{"formula": "low-density amorphous InGaZnO4 (5.24 g/cm³)", "case": "Zn atom (bonded to 5 O at 1.95 to 2.12 Å), defect-free, quenched sample 7", "xc": "r²SCAN", "remark": "such values missed their lab check; a learned potential made the glass", "zinc-67 quadrupolar coupling C_Q [MHz]": 9.4, "asymmetry parameter of the nuclear quadrupole interaction": 0.17}